Calculated properties

* 8-formula-unit SrZrO3 perovskite supercell with 1 Ga substituted for Zr and 1 F for O, lowest arrangement found, stress-free, space group P1, pseudocubic axes a ≤ b ≤ c: PBEsol on r2SCAN+rVV10 geometries (remark: not checked against measurements) mean Z*_aa(F) -1.35 e, average Z*_bb(F) -1.26 e, ⟨Z*_cc⟩ of F -2.28 e